Calculated properties

Ag₂As₃O₁₂TlZn₂ (C2/c, no. 15), (221̄) surface / DFT (r2SCAN) / surface energy γ: 0.64 J/m²